r2SCAN+rVV10 predicts that Ag₂GaAlS₄ in I-4 has a net magnetic moment of 0.00 μB per atom. DFT-r2SCAN gives In₆ReO₁₂ in R-3 a formation energy of -1.79 eV per atom. DD-RSH-CAM predicts that Al₆C₃N₂ in R-3m has a computed band gap of 2.78 eV. r2SCAN+rVV10 gives InGa3Te4 in P63mc a computed band gap of 0.54 eV.